DFT results

LDA run on α-lead(II) fluoride (010) surface, t_film = 9.6 Å (remark: doubtful: it includes the strain energy of another functional's geometry) finished: specific surface energy = 0.47 J m-2
PET-OMAD-S (machine-learned potential) run on HfZrN2 [C2/m], (010) surface, 6.5 Å film finished: specific surface energy = 2.84 J m-2
r2SCAN+SOC run on W5Mo [Cmmm], (010) surface, 4.5 Å film (remark: doubtful: it includes the strain energy of another functional's geometry) finished: specific surface energy = 3.31 J m-2
PBE run on IrCoSi4 (11-20) surface [#166], t_film = 3.9 Å finished: specific surface energy = 1.40 J m-2
MEAM (force field) run on cobalt aluminide (11-20) surface [#187], t_film = 8.1 Å finished: specific surface energy = 1.97 J m-2
PBE run on MnFeNi2 (100) surface [#119], t_film = 7.1 Å finished: specific surface energy = 2.07 J m-2
PBE run on PtPdSi (110) surface [#216], t_film = 6.1 Å finished: specific surface energy = 1.20 J m-2
PBEsol run on Pd2GeSi (100) surface [#31], t_film = 7.0 Å finished: specific surface energy = 1.46 J m-2
PET-OMat-S (machine-learned potential) run on fcc nickel (311) surface, t_film = 9.5 Å finished: specific surface energy = 2.46 J m-2 [experiment: Ni (Fm-3m): mean surface energy 1.82 J/m²]
PBE run on MnFeGaBi (100) surface [#31], t_film = 6.2 Å (remark: doubtful: it includes the strain energy of another functional's geometry) finished: specific surface energy = 0.95 J m-2
PET-OMat-S (machine-learned potential) run on hafnium titanate (100) surface [#119], t_film = 7.7 Å finished: specific surface energy = 0.68 J m-2
PBE run on SnGeO4 [P21/c], (010) surface, 9.9 Å film finished: specific surface energy = 1.06 J m-2
PBEsol run on TiW2 (010) surface [#65], t_film = 20.2 Å (remark: doubtful: it includes the strain energy of another functional's geometry) finished: specific surface energy = 2.93 J m-2
PBE run on Cd3SSe2 (010) surface [#44], t_film = 19.1 Å finished: specific surface energy = 0.27 J m-2
PBE run on AlB2P3 (11-20) surface [#156], t_film = 5.1 Å finished: specific surface energy = 1.01 J m-2
PET-OMat-S (machine-learned potential) run on WAl5 [P6322], (10-10) surface, 4.2 Å film finished: specific surface energy = 1.90 J m-2
PBE run on Ti2TaWN2 (110) surface [#99], t_film = 6.5 Å (remark: doubtful: it includes the strain energy of another functional's geometry) finished: specific surface energy = 1.61 J m-2
PBEsol run on IrCo6 (10-11) surface [#148], t_film = 8.3 Å finished: specific surface energy = 2.89 J m-2
PBEsol run on Fe4CoPt5 (110) surface [#123], t_film = 3.8 Å finished: specific surface energy = 2.48 J m-2
PBE run on Hf2TiMoC4 (010) surface [#12], t_film = 7.9 Å (remark: doubtful: it includes the strain energy of another functional's geometry) finished: specific surface energy = 3.15 J m-2
PET-MAD-S 1.6 (machine-learned potential) run on SrSnP (100) surface [#129], t_film = 4.3 Å finished: specific surface energy = 0.72 J m-2
r²SCAN run on KBiS2 [R-3m], (11-20) surface, 10.4 Å film finished: specific surface energy = 0.49 J m-2
PBEsol run on rutile molybdenum dioxide (001) surface, t_film = 4.7 Å finished: specific surface energy = 1.48 J m-2
PET-MAD-S 1.6 (machine-learned potential) run on CuTiGe (100) surface [#63], t_film = 7.5 Å finished: specific surface energy = 1.88 J m-2